Calculated properties

Y2Ga4ScAlN8 [Amm2], uniaxial strain ∥ [001]: -3%
functional: HLE16
onset energy of strong light absorption (abs. coeff. 10/μm): 4.010 eV
reflectance R at λ = 589 nm: 18.08 %
refractive index n (λ = 589 nm): 2.480
extinction coefficient κ (λ = 589 nm): 0.000
refractive index n (λ = 193 nm): 2.440
extinction coefficient κ (λ = 193 nm): 1.884

Ti2Mo8AlNi [P-1]
functional: EAM (force field)
remark: without LO-TO splitting
highest optical phonon frequency at Γ: 310 cm-1

PtPd3Ni4 [Cm], ferromagnetic order
functional: PBEsol
average volume per atom: 12.7 Å^3/atom

IrSnS4 [P2/m]
functional: MS0
computed energy band gap: 0.00 eV